First-principles data

r2SCAN+rVV10 run on CsAmCdPo3 (space group Cmcm) finished: energy of formation = -0.9 eV/atom
r2SCAN+U+rVV10 run on LiFeI₄ (space group P4̄2c) finished: electron density of states mass = 8.9 m_e, effective density of conduction states at 300 K = 6.6e+20 per cm³, distance to the next conduction band of its spin = 0.00 eV, hole mass = 2.5 m_e, hole density of states mass = 3.7 m_e, effective density of valence states at 300 K = 1.8e+20 per cm³
r²SCAN run on HfTiAg4 (space group P4/mmm) finished: site moments (Hf) = -0.29 μB, site moments (Ti) = 0.82 μB
r²SCAN run on Ca₂B₈O₁₅ (space group P1̄) finished: effective density of valence states at 300 K = 5.7e+20 per cm³, distance to the next valence band of its spin = 0.05 eV, distance to the valence top of the other spin = 0.11 eV
r2SCAN+rVV10 run on Ta₂IrTe₆ (space group C2/m) finished: elastic constant (C44) = 47.9 GPa, elastic constant (C55) = 30.8 GPa, elastic constant (C66) = 18.3 GPa, elastic constant (C15) = 8.0 GPa, elastic constant (C25) = 4.2 GPa, elastic constant (C35) = 27.6 GPa
r²SCAN run on NiGeP (space group Pmn2₁) finished: electrons per atom (filled shells, P 3p) = 3.5, band centre from the Fermi level (filled shells, P 3p) = -4.14 eV
HSE06 run on ordered Cs₀.₂₅Rb₀.₂₅Na₀.₅Cl (space group P2/m) finished: calculated least direct gap = 6.07 eV, calculated band gap with spin-orbit coupling = 6.05 eV
r²SCAN run on BaZrSi₂O₇ (space group P2₁/c) finished: electron mass (along c) = 4.7 m_e, electron mass (along b) = 6.1 m_e, electron mass (normal to the bc plane) = 32 m_e
r²SCAN run on Sr2Rh4ZnGe3 (space group P-4m2) finished: electrons per atom (filled shells, Ge 4p) = 3.0, band centre from the Fermi level (filled shells, Ge 4p) = -3.44 eV
r²SCAN run on C15 GdFe₂ finished: interband ε2 (0.5 eV) = 49, interband ε2 (0.75 eV) = 44, interband ε2 (1 eV) = 34, interband ε2 (1.25 eV) = 35, interband ε2 (1.5 eV) = 28, interband ε2 (2 eV) = 25
r²SCAN run on Pd₂CuSn (space group P4/mmm) finished: volume = 15 Å³/atom
r2SCAN+U run on Li₄MnWO₆ (space group C2) finished: mean electron mass = 2.20 m_e